First-principles data

RPBE gives KCuO (space group I4/mmm) (on the lattice of RbCuO) (remark: doubtful) a m_h* (harmonic average over directions) of 5.091 m_e.
WC predicts that ordered AlP0.75Sb0.25 (space group Amm2, orthorhombic) has a m_h* (harmonic average over directions) of 0.255 m_e.
PBE+D3(BJ) gives WSSe (space group Cm) a m_h* (harmonic average over directions) of 0.745 m_e.
r2SCAN+rVV10 predicts that Ga2SeS (space group P3m1) (-3% biaxial strain in the (0001) plane) has a m_h* (harmonic average over directions) of 0.391 m_e.
PBE predicts that InGaO3 (space group Cm) (+2% uniaxial strain along [010]) has a m_h* (harmonic average over directions) of 2.032 m_e.
PBEsol predicts that CaTi4P6O24 (space group R-3, rhombohedral) (remark: doubtful) has a m_h* (harmonic average over directions) of 6.293 m_e.
AM05 gives MgBi2SnO6 (space group R3, rhombohedral) (remark: doubtful) a m_h* (harmonic average over directions) of 2.411 m_e.
r²SCAN predicts that In2Ga3AlP6 (space group P3m1, trigonal) has a m_h* (harmonic average over directions) of 0.309 m_e.